Relaxed structures from a DFT study of Ge on P's site at the In core of the 90° Shockley partial in InP (F-43m)

They can include metastable forms and reference structures, such as a clean host or a free molecule. Learned potentials proposed many of the starting structures, and made any amorphous part.

The defect in the dipole's cell (GeIn288P287, charge +1), relaxed in r2SCAN:
576
Lattice="20.4103 -20.5032 0.021 22.9027 20.5032 -0.0398 0 0 16.707" pbc="T T T"
In 23.631 -16.653 0.018
In 18.702 -13.245 0.01
P 11.417 -10.683 0.025
P 28.303 -7.246 -0.003
In 30.706 -6.42 0.019
In 9 -6.333 0.018
P 30.786 -3.855 0.005
P 37.704 -3.929 -0.001
P 8.977 -3.755 0.022
In 3.997 -2.98 0.014
In 1.148 0.429 0.009
P 36.882 2.929 -0.006
P 17.387 6.383 -0.006
P 24.587 6.423 -0.01
P 31.877 6.354 0.039
In 19.788 7.248 -0.012
In 34.304 7.238 -0.005
In 27.012 7.273 -0.002
P 12.654 9.81 -0.015
P 19.829 9.806 -0.001
P 27.061 9.837 -0.006
In 15.05 10.637 0.028
In 22.227 10.68 -0.012
In 29.484 10.701 0.009
P 22.193 13.242 -0.016
P 29.481 13.273 -0.011
In 17.402 14.027 -0.006
In 24.599 14.101 -0.02
P 24.484 16.661 -0.035
In 19.652 17.49 -0.03
P 3.586 -0.439 0.081
In 8.431 0.54 0.055
In 31.859 3.775 0.111
P 15.014 13.183 0.085
In 33.191 -3.084 0.287
P 33.939 -0.615 0.902
P 36.012 -0.631 1.743
P 12.78 -3.819 2.006
P 30.046 -0.493 2
P 15.617 -0.412 1.967
P 22.915 -0.429 2.044
In 18.076 0.418 2.027
In 25.361 0.449 1.983
In 40.869 0.442 2.04
In 9.056 7.32 2.039
In 23.245 17.507 2.05
P 22.869 20.054 2.046
P 17.635 -17.515 2.091
In 20.045 -16.652 2.097
P 19.917 -14.099 2.095
P 27.081 -14.031 2.076
In 15.031 -13.285 2.101
In 22.32 -13.24 2.095
P 15.04 -10.708 2.098
P 22.287 -10.684 2.087
P 29.447 -10.648 2.078
In 31.861 -9.883 2.086
In 10.212 -9.784 2.117
In 17.464 -9.837 2.095
In 24.682 -9.813 2.088
P 17.52 -7.269 2.094
P 24.721 -7.259 2.081
P 31.849 -7.347 2.089
P 10.235 -7.198 2.11
In 12.689 -6.381 2.062
In 19.945 -6.412 2.086
In 27.119 -6.409 2.081
P 20.094 -3.851 2.083
P 27.226 -3.853 2.069
P 5.273 -3.799 2.109
In 36.522 -3.143 2.101
In 15.251 -2.961 2.054
In 22.516 -2.972 2.069
In 29.624 -3.034 2.089
In 7.706 -2.906 2.123
In 4.869 0.443 2.119
In 11.41 0.679 2.051
P 4.412 2.98 2.078
P 18.434 2.963 2.061
P 25.686 2.994 2.054
P 11.342 3.188 2.1
In 35.545 3.71 2.08
In 20.846 3.842 2.062
In 28.146 3.823 2.067
In 6.756 3.934 2.064
In 13.772 3.922 2.076
P 35.506 6.306 2.07
P 20.978 6.399 2.076
P 28.231 6.39 2.078
P 13.822 6.458 2.079
In 30.667 7.231 2.131
In 16.23 7.254 2.086
In 23.384 7.276 2.077
P 16.242 9.799 2.11
P 23.435 9.837 2.079
P 30.701 9.813 2.097
In 18.635 10.656 2.088
In 25.848 10.701 2.079
P 18.594 13.209 2.091
P 25.832 13.266 2.071
In 20.981 14.082 2.074
In 28.252 14.137 2.076
P 20.856 16.639 2.057
In 34.232 -6.534 2.22
P 7.375 -0.343 2.22
P 33.029 2.882 2.249
P 34.172 -3.997 2.409
In 32.35 0.415 2.647
In 28.82 0.43 4.031
In 37.098 0.421 3.993
In 11.616 -2.977 4.125
P 12.31 -0.485 4.087
P 19.243 -0.425 4.148
P 26.431 -0.433 4.117
P 39.582 -0.442 4.057
In 1.174 0.43 4.144
In 21.704 0.435 4.13
P 14.905 2.983 4.143
P 22.044 2.983 4.142
P 36.853 2.963 4.149
In 39.295 3.827 4.132
In 24.471 3.853 4.14
P 24.465 16.652 4.142
In 19.652 17.522 4.132
P 21.239 -17.525 4.183
In 23.634 -16.659 4.189
P 16.28 -14.119 4.182
P 23.509 -14.106 4.182
In 18.698 -13.256 4.181
In 25.894 -13.233 4.184
P 11.421 -10.696 4.197
P 18.68 -10.696 4.176
P 25.852 -10.684 4.176
In 13.842 -9.808 4.186
In 21.091 -9.834 4.175
In 28.245 -9.85 4.171
P 21.142 -7.275 4.168
P 28.248 -7.311 4.171
P 13.879 -7.23 4.179
In 30.663 -6.583 4.184
In 16.316 -6.377 4.174
In 23.544 -6.399 4.166
In 9.031 -6.269 4.202
P 30.644 -4.061 4.162
P 37.716 -3.904 4.202
P 16.432 -3.805 4.173
P 23.684 -3.843 4.156
P 9.055 -3.658 4.213
In 3.968 -2.987 4.184
In 18.894 -2.973 4.163
In 26.087 -2.979 4.153
P 3.595 -0.439 4.157
In 14.702 0.425 4.182
P 29.344 2.948 4.177
P 7.853 3.124 4.178
In 17.302 3.839 4.163
In 10.201 4.045 4.218
P 31.873 6.345 4.242
P 17.396 6.393 4.176
P 24.596 6.415 4.156
P 10.234 6.562 4.151
In 34.307 7.221 4.165
In 12.651 7.304 4.169
In 19.795 7.251 4.168
In 27.019 7.275 4.162
P 12.644 9.84 4.17
P 19.829 9.806 4.173
P 27.073 9.844 4.163
In 15.055 10.62 4.206
In 22.225 10.679 4.168
In 29.497 10.72 4.176
P 22.187 13.237 4.161
P 29.509 13.303 4.163
In 17.403 14.044 4.184
In 24.591 14.095 4.156
In 31.843 3.766 4.332
P 15.034 13.157 4.261
In 8.374 0.615 4.422
In 32.93 -3.12 4.488
P 32.251 -0.631 5.126
In 10.814 0.616 5.801
P 30.169 -0.625 5.943
P 36.134 -0.504 6.139
In 40.843 0.424 6.146
P 17.535 -7.263 6.248
P 20.104 -3.848 6.237
In 29.584 -3.118 6.234
In 22.524 -2.971 6.243
P 22.901 -0.427 6.216
In 25.32 0.464 6.222
P 18.472 2.973 6.247
P 25.664 3.006 6.239
P 11.415 3.072 6.213
In 20.877 3.842 6.239
In 13.808 3.884 6.247
In 28.11 3.853 6.236
P 13.828 6.433 6.24
In 23.396 7.268 6.246
P 25.808 13.24 6.245
In 20.983 14.094 6.246
In 28.222 14.097 6.246
P 20.851 16.654 6.225
In 23.241 17.52 6.227
P 22.882 20.071 6.19
P 17.608 -17.529 6.262
In 20.024 -16.669 6.268
P 19.905 -14.112 6.271
P 27.071 -14.049 6.288
In 22.309 -13.251 6.271
In 15.077 -13.246 6.275
P 15.062 -10.682 6.267
P 22.278 -10.693 6.266
P 29.441 -10.638 6.27
In 31.855 -9.864 6.286
In 10.217 -9.787 6.285
In 17.483 -9.825 6.262
In 24.672 -9.819 6.261
P 24.707 -7.266 6.258
P 31.849 -7.326 6.295
P 10.235 -7.199 6.286
In 19.956 -6.406 6.252
In 27.106 -6.432 6.26
In 12.678 -6.336 6.278
P 5.21 -3.851 6.271
P 27.189 -3.881 6.254
P 12.748 -3.749 6.296
In 36.518 -3.051 6.275
In 7.617 -2.933 6.282
In 15.25 -2.932 6.288
P 7.002 -0.437 6.326
In 4.631 0.426 6.307
In 18.108 0.427 6.285
P 4.368 2.981 6.274
In 35.64 3.833 6.28
In 6.727 3.906 6.289
P 20.991 6.401 6.252
P 28.22 6.412 6.258
P 35.557 6.392 6.256
In 9.04 7.328 6.254
In 16.228 7.255 6.269
In 30.655 7.257 6.306
P 16.243 9.802 6.294
P 23.432 9.827 6.253
P 30.698 9.83 6.271
In 18.638 10.652 6.262
In 25.844 10.679 6.252
P 18.603 13.202 6.263
In 34.243 -6.524 6.364
P 15.651 -0.389 6.382
P 33.216 2.936 6.431
P 34.198 -3.981 6.483
In 33.85 0.462 6.821
P 10.524 -0.468 8.1
P 26.614 -0.418 8.242
In 29.109 0.44 8.184
In 37.378 0.396 8.172
P 13.904 -7.255 8.337
P 21.141 -7.264 8.346
In 16.34 -6.412 8.342
In 23.546 -6.39 8.346
P 16.489 -3.856 8.329
P 23.692 -3.828 8.335
In 18.931 -2.993 8.335
In 11.276 -2.935 8.281
In 26.097 -2.948 8.335
P 19.358 -0.458 8.315
P 39.772 -0.455 8.287
In 21.758 0.443 8.31
P 36.883 2.926 8.348
P 7.923 2.989 8.339
P 22.059 2.991 8.332
P 29.375 2.98 8.306
P 14.999 3.111 8.335
In 39.301 3.835 8.329
In 10.274 3.923 8.311
In 17.374 3.907 8.34
In 24.476 3.868 8.332
P 24.591 6.422 8.342
P 10.243 6.466 8.313
In 34.304 7.236 8.348
In 12.647 7.267 8.328
In 19.83 7.287 8.343
P 12.648 9.805 8.337
P 27.051 9.824 8.347
In 22.239 10.695 8.342
P 29.443 13.238 8.343
P 22.191 13.251 8.338
In 17.402 14.028 8.348
In 24.595 14.102 8.334
P 24.466 16.658 8.32
In 19.656 17.492 8.324
P 21.213 -17.529 8.364
In 23.601 -16.654 8.373
P 16.287 -14.112 8.365
P 23.504 -14.096 8.363
In 18.705 -13.25 8.363
In 25.879 -13.185 8.357
P 11.418 -10.684 8.379
P 18.681 -10.688 8.354
P 25.868 -10.637 8.352
In 13.847 -9.825 8.357
In 21.091 -9.826 8.354
In 28.264 -9.783 8.351
P 28.3 -7.235 8.353
In 8.954 -6.385 8.375
In 30.706 -6.418 8.371
P 30.787 -3.853 8.358
P 37.707 -3.928 8.353
P 8.857 -3.828 8.379
In 3.973 -2.986 8.369
P 3.549 -0.446 8.432
In 1.122 0.422 8.364
In 8.148 0.414 8.425
P 17.438 6.448 8.352
P 31.876 6.354 8.392
In 27.013 7.264 8.351
P 19.843 9.836 8.353
In 15.045 10.635 8.382
In 29.472 10.675 8.363
P 15.013 13.182 8.439
In 14.526 0.599 8.504
In 31.858 3.775 8.463
In 33.193 -3.084 8.64
P 33.942 -0.614 9.256
In 12.05 0.609 9.798
P 36.015 -0.63 10.097
P 12.763 -3.739 10.291
In 25.373 0.453 10.337
P 27.073 -14.048 10.425
P 15.045 -10.715 10.444
P 22.285 -10.683 10.442
P 29.441 -10.646 10.427
In 31.856 -9.881 10.436
In 17.469 -9.843 10.444
In 24.679 -9.807 10.442
P 17.528 -7.276 10.438
P 24.718 -7.253 10.435
P 31.848 -7.346 10.442
In 19.949 -6.412 10.436
In 27.115 -6.402 10.437
In 12.681 -6.321 10.387
P 20.104 -3.85 10.432
P 27.223 -3.845 10.424
In 22.524 -2.965 10.422
In 29.622 -3.031 10.442
In 15.285 -2.943 10.393
P 15.903 -0.452 10.404
P 30.039 -0.49 10.352
P 22.932 -0.422 10.398
In 18.271 0.424 10.427
In 40.877 0.439 10.406
P 4.382 2.975 10.432
P 11.418 3.048 10.38
P 18.498 2.98 10.424
P 25.691 2.999 10.413
In 35.544 3.708 10.433
In 28.15 3.826 10.424
In 6.734 3.91 10.39
In 20.89 3.856 10.427
In 13.78 3.951 10.395
P 35.506 6.304 10.424
P 21 6.412 10.432
P 28.234 6.392 10.434
P 13.837 6.483 10.429
In 9.044 7.322 10.379
In 16.243 7.272 10.439
In 23.4 7.282 10.433
P 23.437 9.84 10.433
In 18.64 10.667 10.444
In 25.848 10.696 10.435
P 18.596 13.218 10.446
P 25.819 13.257 10.427
In 20.983 14.088 10.431
In 28.235 14.119 10.435
P 20.856 16.644 10.415
In 23.245 17.51 10.412
P 22.882 20.059 10.426
P 17.633 -17.519 10.45
In 20.041 -16.655 10.46
P 19.915 -14.101 10.452
In 15.033 -13.291 10.452
In 22.317 -13.24 10.453
In 10.217 -9.779 10.472
P 10.239 -7.192 10.458
P 5.234 -3.823 10.467
In 36.524 -3.143 10.456
In 7.656 -2.93 10.506
In 4.78 0.432 10.506
In 30.671 7.233 10.486
P 16.248 9.815 10.465
P 30.705 9.814 10.452
In 34.232 -6.534 10.574
P 7.227 -0.391 10.639
P 33.027 2.882 10.602
P 34.173 -3.997 10.763
In 32.347 0.415 10.997
P 12.332 -0.43 12.154
In 37.098 0.422 12.348
P 39.582 -0.442 12.417
In 28.819 0.432 12.389
In 10.23 4.005 12.437
P 21.241 -17.525 12.546
P 16.279 -14.119 12.537
P 23.509 -14.106 12.541
In 18.698 -13.255 12.537
In 25.895 -13.233 12.528
P 18.679 -10.695 12.531
P 25.851 -10.684 12.527
In 13.842 -9.805 12.52
In 21.089 -9.833 12.53
In 28.245 -9.849 12.523
P 21.141 -7.273 12.523
P 28.247 -7.31 12.524
P 13.88 -7.227 12.489
In 30.662 -6.582 12.537
In 16.323 -6.394 12.52
In 23.542 -6.396 12.522
In 9.043 -6.253 12.549
P 30.642 -4.06 12.515
P 16.451 -3.83 12.508
P 23.682 -3.839 12.513
In 18.907 -2.979 12.513
In 26.086 -2.974 12.511
In 11.66 -2.899 12.452
P 26.429 -0.428 12.48
In 1.184 0.43 12.538
In 14.719 0.39 12.473
In 21.773 0.438 12.518
P 14.911 2.968 12.463
P 22.06 2.989 12.518
P 29.345 2.95 12.535
P 36.853 2.963 12.504
P 7.865 3.114 12.494
In 17.296 3.833 12.497
In 39.295 3.827 12.489
In 24.483 3.859 12.506
P 17.404 6.391 12.523
P 24.603 6.421 12.517
P 10.242 6.534 12.464
In 34.307 7.222 12.519
In 12.648 7.313 12.507
In 19.799 7.253 12.517
In 27.025 7.28 12.519
P 12.642 9.848 12.522
P 19.832 9.808 12.526
P 27.079 9.849 12.519
In 22.228 10.681 12.522
In 29.502 10.728 12.53
P 22.189 13.239 12.518
P 29.519 13.31 12.515
In 17.404 14.045 12.541
In 24.593 14.097 12.515
P 24.467 16.654 12.504
In 19.653 17.523 12.491
In 23.635 -16.66 12.551
P 11.421 -10.695 12.551
P 37.716 -3.903 12.558
P 9.087 -3.643 12.554
In 3.971 -2.988 12.553
P 3.609 -0.439 12.593
P 19.342 -0.442 12.561
P 31.873 6.346 12.599
In 15.055 10.623 12.56
P 15.034 13.16 12.616
In 8.376 0.603 12.728
In 31.843 3.767 12.687
In 32.93 -3.12 12.841
P 32.249 -0.631 13.478
In 10.893 0.68 13.91
P 30.169 -0.626 14.298
P 36.129 -0.504 14.491
In 40.839 0.428 14.508
P 11.396 3.128 14.499
In 13.785 3.904 14.529
P 17.612 -17.525 14.621
In 20.029 -16.666 14.629
P 19.906 -14.109 14.628
P 27.085 -14.038 14.631
In 15.074 -13.24 14.625
In 22.311 -13.249 14.627
P 15.057 -10.676 14.611
P 22.278 -10.692 14.621
P 29.449 -10.65 14.614
In 31.857 -9.862 14.639
In 10.217 -9.783 14.639
In 17.48 -9.825 14.617
In 24.672 -9.82 14.613
P 17.53 -7.265 14.606
P 24.706 -7.267 14.612
P 31.849 -7.324 14.649
P 10.243 -7.196 14.632
In 12.693 -6.363 14.598
In 19.952 -6.41 14.61
In 27.106 -6.436 14.615
P 20.102 -3.853 14.599
P 27.189 -3.884 14.609
P 5.256 -3.827 14.629
P 12.778 -3.798 14.595
In 29.584 -3.12 14.588
In 36.515 -3.051 14.629
In 15.254 -2.981 14.613
In 22.522 -2.975 14.604
In 7.682 -2.931 14.642
P 22.92 -0.433 14.614
In 18.101 0.42 14.631
In 25.332 0.464 14.598
P 4.405 2.983 14.626
P 18.436 2.966 14.602
P 25.669 3.007 14.605
In 20.852 3.838 14.6
In 35.638 3.835 14.634
In 6.758 3.923 14.602
In 28.113 3.856 14.596
P 13.832 6.446 14.579
P 20.981 6.397 14.608
P 28.222 6.415 14.616
P 35.556 6.394 14.609
In 9.063 7.313 14.575
In 16.231 7.256 14.611
In 23.389 7.268 14.603
P 16.246 9.802 14.646
P 23.435 9.829 14.608
P 30.699 9.835 14.626
In 18.64 10.65 14.615
In 25.849 10.688 14.607
P 18.604 13.201 14.619
P 25.825 13.251 14.6
In 20.984 14.093 14.603
In 28.243 14.115 14.601
P 20.853 16.652 14.582
In 23.244 17.52 14.588
P 22.875 20.07 14.564
In 34.242 -6.523 14.718
P 15.641 -0.435 14.681
In 4.743 0.435 14.708
In 30.656 7.261 14.662
P 34.196 -3.98 14.837
P 7.162 -0.413 14.764
P 33.215 2.936 14.785
In 33.847 0.462 15.173
Ge 11.457 -0.323 16.363
In 29.116 0.438 16.541
In 37.37 0.398 16.523
P 39.759 -0.458 16.638
P 26.624 -0.425 16.609
In 14.253 0.506 16.638
In 10.288 3.967 16.618
P 21.237 -17.522 16.717
P 16.283 -14.104 16.718
P 23.515 -14.095 16.715
In 25.89 -13.185 16.705
P 18.676 -10.684 16.711
P 25.873 -10.639 16.703
In 13.848 -9.827 16.709
In 21.089 -9.826 16.709
In 28.273 -9.797 16.699
P 13.899 -7.261 16.686
P 21.138 -7.266 16.703
In 16.334 -6.413 16.701
In 23.545 -6.396 16.702
P 16.473 -3.855 16.693
P 23.692 -3.835 16.694
In 18.916 -3.003 16.691
In 26.097 -2.953 16.691
In 11.462 -2.929 16.664
P 19.3 -0.46 16.691
In 21.717 0.437 16.681
P 14.835 3.014 16.667
P 22.039 2.985 16.687
P 29.379 2.978 16.661
P 7.941 3.055 16.69
In 17.261 3.825 16.686
In 39.298 3.842 16.682
In 24.462 3.868 16.688
P 10.257 6.498 16.663
In 12.665 7.274 16.675
